Calculated properties

1. Pd2Zn (space group Pnma): isotropic Eliashberg theory in r2SCAN r2SCAN superconducting transition temperature from isotropic Eliashberg theory including any spin-orbit correction 0.0 K